First-principles data

G0W0@ωB97X-D3(BJ)//ωB97X-D3(BJ) gives gaseous Ge(MeCp)2 (name: bis(methylcyclopentadienyl)germanium) a binding energy of occupied level 1 (counted from the highest, with levels of like energy grouped) of 7.8 eV, a binding energy of occupied level 2 (counted from the highest, with levels of like energy grouped) of 9.0 eV, a binding energy of occupied level 3 (counted from the highest, with levels of like energy grouped) of 9.1 eV, a binding energy of occupied level 4 (counted from the highest, with levels of like energy grouped) of 9.4 eV, a binding energy of occupied level 5 (counted from the highest, with levels of like energy grouped) of 12.2 eV and a binding energy of occupied level 6 (counted from the highest, with levels of like energy grouped) of 12.6 eV. r2SCAN meta-GGA gives C on P's site next to interstitial H in zinc-blende InP (F-43m) (charge 0, atom: In with 1 C at 2.22 Å and 3 P at 2.58 to 2.60 Å, 2.2 Å from the defect) a Bader charge of In (ground state) of 0.90 e and a change in the Bader charge of In (from the perfect crystal) of 0.08 e. LAK on r2SCAN geometries predicts that an O atom (bonded to 1 In, 2 Ga and 1 Zn; 3.70 Å from the defect) at an O vacancy holding one H (charge +1; as H on metal; the missing O was bonded to 2 Ga and 1 Zn; nearest metals Ga at 1.6 Å, Zn at 2.6 Å, Ga at 2.7 Å, Ga at 2.9 Å and Ga at 3.1 Å) in amorphous In-Ga-Zn-O (In:Ga:Zn = 1:2:1) (remark: such values missed their lab check; a learned potential made the glass) has a quadrupole coupling C_Q of ¹⁷O of 1.05 MHz. rev-vdW-DF2 predicts that the band of the C-H stretch of CH2 bonded to C and three Mo (the lower in wavenumber of 2 such; one mode per cell) at the reacting site after the step Et* → CH2=CH2* + H* (earlier: Et is adsorbed alone) on bare (110)-oriented Mo (lateral cell size 1.1 nm²) (remark: such values missed their lab check in r2SCAN+rVV10; the product may have lower forms) has a harmonic wavenumber of 2391 cm-1. HSE06 on r2SCAN geometries predicts that a Ga atom (bonded to 4 O; 3.31 Å from the defect) at interstitial H (charge -1; as H on metal; nearest metals Ga at 1.7 Å, Zn at 1.7 Å, Ga at 3.0 Å, Ga at 3.1 Å and Ga at 3.2 Å) in amorphous oxide of Ga and Zn in the atomic ratio 5:1 (remark: such values missed their lab check; a learned potential made the glass; usually not the lowest form at this charge; includes a lasting rearrangement of the glass) has a quadrupole coupling C_Q of ⁷¹Ga of -19.0 MHz. LAK on r2SCAN geometries gives a Zn atom (neighbours O at 1.87, 1.89 and 1.91 Å; nearest metal Ga at 2.91 Å; 3.47 Å from the defect) at an O vacancy (charge +2; the missing O was bonded to 3 Ga; nearest metals Ga at 1.9 Å, Ga at 1.9 Å, Ga at 2.1 Å, Ga at 3.2 Å and Zn at 3.5 Å) in amorphous oxide of Ga and Zn in the atomic ratio 2:1 (remark: such values missed their lab check; a learned potential made the glass; includes a lasting rearrangement of the glass) a quadrupole coupling C_Q of ⁶⁷Zn of 54.1 MHz and a field-gradient asymmetry η of 0.22. DFT (PBEsol) gives the band of the O-H stretch of hydrogen-bonded OH bonded to Ga and Hf (one mode per cell) at the reacting site after the step O-H* + GaEt3 → O-GaEt2* + C2H6 on hydroxylated (-111) surface of monoclinic HfO<sub>2</sub> with 2.3 terminal OH/nm² and 2.3 bridging OH/nm² (lateral cell size 1.3 nm²) (remark: such values missed their lab check in r2SCAN+rVV10; the product may have lower forms) a harmonic wavenumber of 3589 cm-1. harmonic transition-state theory on rev-vdW-DF2 predicts that AlH(CH<sub>3</sub>)<sub>2</sub>* dissociation into Al(CH<sub>3</sub>)<sub>2</sub>* and H* on Al-terminated RuAl(100) with 16.7 preadsorbed O atoms per nm² (simulation cell of 1.07 nm² in the surface plane) (remark: this method missed its lab check on clean surfaces' barriers; the surface itself rearranges; the layer rearranges into a lower form than its reference; an adsorbed state may be short-lived; the layer has a lower arrangement that the search missed; only an estimate, as no saddle converged; may be too fast, as any rise to the separated fragments isn't counted) has a log10 of the backward rate constant in s⁻¹ (300 °C, per site at unit coverages) of -3.2. ωB97M-V without VV10//ωB97X-D3(BJ) predicts that gaseous NbCl5(C2H4) (name: pentachloro(ethylene)niobium) has a dipole moment of 1.81 D. r2SCAN meta-GGA gives an O atom (neighbours In at 2.09 Å (which has 5 O), In at 2.11 Å (6 O), In at 2.28 Å (6 O), In at 2.46 Å (6 O)) in amorphous oxide of In and Ga in the atomic ratio 2:1 (undefected host, quenched structure no. 6) (remark: not checked against measurements; a learned potential made the glass) an initial-state O 1s binding-energy shift (relative to its element's mean in the defect-free film) of -0.41 eV. rev-vdW-DF2 gives subsurface F_i beneath Al/Co-terminated CoAl(110) (least strongly bound atom of the F adlayer (4.4 nm⁻², 3 per cell), lowest-energy site at a depth of up to 2.15 Å, other adatoms remaining on the surface) (remark: this method missed its lab check on pure metals) an energy relative to F on the surface of 4.36 eV. r2SCAN-D4/SMD//B3LYP-D4 gives Si-O bond breaking by H<sub>3</sub>PO<sub>4</sub>(aq) in SiO<sub>2</sub> modeled as a Si(OH)<sub>2</sub>F-OSiH<sub>3</sub> cluster (1 extra explicit H2O, etchant concentration 1 mol/L, stepwise via adduct) (remark: this method missed its lab check) a Gibbs energy of the reactant complex relative to the separated reactants (25 °C) of 6.2 kJ/mol, a Gibbs energy of the first transition state relative to the separated reactants (Si-O forms, 25 °C) of 26.8 kJ/mol, a Gibbs energy of the first intermediate relative to the separated reactants (adduct, 25 °C) of 17.1 kJ/mol, a Gibbs energy of the second transition state relative to the separated reactants (H transfer, 25 °C) of 50.1 kJ/mol, a Gibbs energy of the second intermediate relative to the separated reactants (adduct, 25 °C) of 49.1 kJ/mol and a Gibbs energy of the product complex relative to the separated reactants (25 °C) of 22.7 kJ/mol.